DFT results

Task: estimate the r²SCAN+U result for tetragonal KCrF3.
Answer: electrons per atom (filled shells, K 3p) 6.0, band centre from the valence band top (filled shells, K 3p) -14.75 eV, electrons per atom (filled shells, Cr 3d) 4.3, band centre from the valence band top (filled shells, Cr 3d) -2.00 eV, electrons per atom (filled shells, F 2p) 5.7 and band centre from the valence band top (filled shells, F 2p) -6.41 eV

Task: estimate the DFT-r2SCAN result for Ni8IrS8 (Fm-3m).
Answer: shear modulus 60.1 GPa, Young's modulus 157 GPa, Poisson ratio 0.31, density 6.15 g/cm³, hydrostatic bulk modulus 138 GPa and universal anisotropy index 0.06